crystal  space group  system  functional  remark  result
an intermediate of the gas-phase oxidative addition Ni(CO)3 + PH3 → NiH(PH2)(CO)3  -  singlet, with both the old and the new bonds  PW6B95-D3(BJ)//ωB97X-D3(BJ)  not checked against measurements  H − H(separated reactants) at 298 K -12.8 kJ mol⁻¹
h-boron nitride  -  N on the B site paired with an Al-for-B substitution, at the measured lattice, charge +1, spin 1/2, about C1 symmetry, nucleus: N with 1 N at 1.40 Å and 2 B at 1.47 to 1.52 Å, 1.4 Å from the atom with the most spin  PBEsol on HSE06 geometries  -  isotropic part of the nitrogen-14 hyperfine tensor -0.84 MHz; axial part b of the ¹⁴N hyperfine interaction (A∥ = a_iso + 2b) 5.10 MHz; ¹⁴N nuclear quadrupole coupling constant 5.28 MHz; spin-up minus spin-down electron count in the atom's Voronoi cell 0.090 electrons
surface reaction AlH(CH₃)₂(a) → Al(CH₃)₂(a) + H(a) on the Al termination of Al₃Ti(110) in the presence of 17.1 preadsorbed Al atoms per nm²  -  simulation cell of 1.4 nm² in the surface plane  optB88-vdW//rev-vdW-DF2  this method puts whole depositions too far uphill  ΔE_rxn (species adsorbed separately) 0.31 eV
bixbyite yttrium sesquioxide  -  native O interstitial paired with a Zr-for-Y substitution, charge +1, on the Y site with 6 O at 2.25 to 2.33 Å, atom: O with 1 O at 1.48 Å, 1 Zr at 2.14 Å and 2 Y at 2.28 to 2.45 Å, part of the defect  r2SCAN ΔSCF  such values missed their lab check  O 1s core-level shift (CLS) referenced to the ideal bulk crystal 3.24 eV; initial-state contribution to the O 1s core-level shift relative to the perfect crystal 3.06 eV; final-state contribution to the O 1s core-level shift relative to the perfect crystal 0.18 eV
reaction Hf(CH3O)(MeCp)2(CH3)(NH2)* → Hf(CH3O)(MeCp)2(NH2)* + CH3* on Hf/N-terminated HfN(100)  -  -  harmonic transition-state theory on rev-vdW-DF2  this method missed its lab check on barriers; only an estimate, as no saddle converged  log10 of the rate constant of the forward reaction in s⁻¹ at 200 °C 2.9; log10 of the rate constant of the forward reaction in s⁻¹ at 300 °C 4.7; log10 of the rate constant of the forward reaction in s⁻¹ at 400 °C 5.9; log10 of the reverse rate constant in s⁻¹ at 300 °C, per site at unit coverages -5.8
C_ad on RuAl(110) (mixed Al/Ru termination)  -  1.3 × 10¹⁴ C atoms/cm², lowest-energy position  rev-vdW-DF2  this method missed its lab check on pure metals  E_ads = E(slab + C) − E(slab) − [E(CH₄, gas) − 2 E(H₂, gas)] 1.20 eV
atomic nitrogen on the bare InAs(110) surface  -  coverage of 0.64 × 10¹⁴ cm⁻²  r2SCAN+rVV10  a bond of the surface opens  E_def(surface) 1.46 eV; adsorbate-surface interaction energy relative to the deformed fragments -4.24 eV; E_ads,nl (nonlocal dispersion part of the adsorption energy) -0.06 eV; ΔZPE of adsorption 0.08 eV; largest harmonic wavenumber of the adsorbed species 767 cm-1
AlN(10-10) fully covered with Al–NH₂ and N–H groups (one adsorbate per top-layer Al or N)  -  band of the bend of NH bonded to three Al (the 2nd highest in wavenumber of 3 such; one mode per cell) at the reacting site after the step N-H* + N-Hf(NH2)3* → (N)2Hf(NH2)2* + NH3 (earlier: HfCl4 binds at N-H and loses Cl as HCl, then NH3 replaces the grafted group's Cl with NH2, releasing HCl (three times)), lateral cell size 0.9 nm²  rev-vdW-DF2  not checked against measurements; the product may have lower forms  infrared intensity per cell for polarization perpendicular to the surface 0.0 km/mol
H_i close to the Ge(001)–GeO₂ boundary  -  0.3 Å from interface 2 in a-GeO₂, bonded to 1 O for q = +1 and to 1 O for q = -1  DFT-HSE06  one site in one model  total spin moment in charge state +1 0.00 μB; shortest bond length of the H atom, to O, charge state +1 0.994 Å; q_IAO(H), charge state +1 0.40 e
N vacancy with added O near the interface of SiO2 on Si3N4 (model 2)  -  a-Si₃N₄ side of interface 1, d = 0.0 Å  DFT-r2SCAN  one site in one model; not checked against measurements  energy change on passivation, atoms exchanged with O₂ molecules, Fermi level at midgap of amorphous Si₃N₄ (negative if exothermic) -4.84 eV; passivation energy, H₂O in and H₂ out, exothermic < 0, Fermi level at amorphous Si₃N₄ mid-gap -2.36 eV
IrF₆_ads on iridium (100)  -  -  optB88-vdW//rev-vdW-DF2  the same calculation in rev-vdW-DF2 missed its lab check on binding energies  ΔG_ads (harmonic approximation, 200 °C, 10 Pa) -1.35 eV; ΔG_ads (harmonic approximation, 300 °C, 10 Pa) -1.10 eV; ΔG_ads (harmonic approximation, 400 °C, 10 Pa) -0.86 eV
Co(CO)₄_ad → Co(CO)₃_ad + CO_ad on I-precovered CoSi₂(111) (Si-term., 5.4 I_ad/nm²)  -  simulation cell of 1.12 nm² in the surface plane  r2SCAN+rVV10//rev-vdW-DF2  the same calculation in rev-vdW-DF2 missed its lab check on clean surfaces' barriers; the barrier may be too high, as the path starts above the reactants' lowest state  ETS − EIS, with the adsorbed reactant as initial state 0.33 eV; transition-state energy referenced to the vapour-phase reactant -1.18 eV
water-solvated [Sn(NO₃)₂(H₂O)₂] complex  -  roughly pentagonal pyramidal, singlet, ligand bound by 4 O; ligand, in any protonation state: nitrate  ωB97M-V/SMD//B3LYP-D4 with 12 explicit outer waters  -  intrinsic atomic orbital charge summed over the explicit outer waters 0.10 e
H_i in low-density a-InGaZnO₄ (ρ = 5.24 g/cm³)  -  sample #8 (168 atoms), Fermi level at the CBM, relative to ½H₂  DFT-r2SCAN  a learned potential made the glass; the activation energy is too high, to judge by measurements  formation energy of the most stable site plus percolation barrier for migration, charge +1 -0.04 eV
gaseous tetrafluorooxotungsten (WOF4)  -  O atom (bonded to W), free molecule  all-electron r2SCAN ΔSCF on r2SCAN+rVV10 geometries  its lab check passed, but lacked some of these elements  oxygen 1s core-electron binding energy shift (ΔCEBE) from O bonded to 2 H in gaseous H₂O -0.24 eV
orthorhombic Ni₂Si (dinickel silicide)  #62  solute Al atoms, element-rich limits at μi = μi(pure element) or where a vacancy formation energy reaches zero, other compounds neglected  optB86b-vdW on r2SCAN geometries  the same calculation in r2SCAN missed its lab check  equilibrium activation energy Q for diffusion via Ni vacancies in the Ni-rich limit, measured from its lowest-energy site 4.81 eV; equilibrium Ea for Ni-vacancy-assisted diffusion from the ground-state site, Si-rich 1.59 eV
WS2  -  recoiling W atom, 2H polytype, bonded to 6 S, 150-atom cell at 0 K, at r2SCAN+rVV10's lattice, kicked about 3° off [-1010], 38° from pointing at a bonded neighbour, on a line that passes 1.5 Å from the S atom 1.9 Å ahead, one trajectory after a recoil of 32.6 eV  r2SCAN molecular dynamics  may be off, as a trajectory didn't conserve energy well  ΔE_pot at 1060.04 fs (relative to the pristine crystal) 17.62 eV
Zr(NMe2)4 adsorbed on aminated monoclinic HfO2(001), with 3.8 bridging NH2 and 3.8 bridging OH per nm²  -  undissociated, 0.95 molecules/nm²  RPBE-D3//r2SCAN+rVV10  not checked against measurements; partly dissociated, with a bond stretched by over 18%; the surface is metastable, as it has a lower form  energy of adsorption, negative when adsorption is favorable -1.19 eV
clean Ge(001)-2×1  -  neutral Al atom on Ge's site, 1.28 nm² cell  HSE06-D3(BJ)//r2SCAN+rVV10  r2SCAN+rVV10 missed its lab check  ΔE_seg (L9 → L2), <0 favourable -0.03 eV
α-cristobalite SiO2(101) with 4.9 single silanols per nm²  -  gain peak (mostly the antisymmetric C-H stretch of CH3 bonded to In) in the infrared difference spectrum (after less before, reacting groups only, field normal to the surface, 20 cm-1 line width) of the step O-SiMe3* + InMe3 → O-InMe2* + SiMe4 (earlier: SiMe3(NMe2) binds at O-H and loses NMe2 as HNMe2), 1.6 nm² cell  r2SCAN+rVV10  not checked against measurements; the product may have lower forms  IR intensity gain per cell, expressed as a single line of equal peak height 12 km/mol
a-SiO₂-coated a-InGaZnO₄ (model structure 2)  -  Si atom (bonded to 4 O at 1.58 to 1.79 Å; 5.2 Å from the defect's centre; 4.5 Å into the amorphous SiO2 from the interface) at an O vacancy with added 2 H (charge +4; 0.2 Å into the amorphous SiO2 from the interface) in a stack  PBEsol ΔSCF on HSE06 geometries  atoms' shifts narrowly missed their lab check; one small model of the interface; atoms move off their sites; the passivant doesn't stay bonded at the defect; the frozen core made Si's shifts 12% too large in test molecules  Si 2p core-electron binding energy shift (ΔCEBE), zeroed at the interior average of the amorphous SiO₂ film without the defect 2.12 eV; ΔE_init(Si 2p) relative to the mean binding energy inside defect-free a-SiO₂ 2.33 eV; Si 2p binding energy shift arising from final-state effects, relative to the average line inside the amorphous SiO₂ in the absence of the defect -0.21 eV
hexagonal TaN (tantalum(III) nitride)  #189  Arᵢ diffusion, path involves N kick-out, forming Ar_N  PBEsol on rescaled r2SCAN geometries  not checked against measurements; the small cell strains the interstitial, raising its energy; the small cell strains the saddle, raising its energy; a lower path may have been missed  migration barrier for 3D diffusion without ZPE correction 3.57 eV; Em for 3D diffusion (incl. r2SCAN ZPE) 3.56 eV
rutile (titanium(IV) oxide)  -  Pt-for-Ti substitution, charge +2, spin 1, about C1 symmetry, nucleus: O with 3 Ti at 1.92 to 1.99 Å, 2.77 Å from the atom with the most spin, mean of 2 alike  DFT-HSE06  -  principal component of A(¹⁷O) with the smallest absolute value 0.36 MHz; intermediate-magnitude principal value of the ¹⁷O hyperfine tensor 0.42 MHz; ¹⁷O principal hyperfine coupling constant (largest in magnitude) -4.26 MHz; core spin-polarisation contribution to A_iso(¹⁷O) 1.24 MHz
theta-Al2O3  C2/m  F on O's site next to Mg on Al's site, in its lowest form at each charge  HSEsol  not checked against measurements  ΔV_rel (q = -2, EF = EV) 9.7 Å³; relaxation volume in charge state -2 with the Fermi level at the conduction band minimum -4.7 Å³; rate of change of the formation energy with equibiaxial tensile strain in (001), charge -2, Fermi level at the top of the valence band -121 meV/%; strain sensitivity of the charged-state formation energy at the VBM, q = -2, uniaxial tensile stress along [100], signed per unit tensile strain -19 meV/%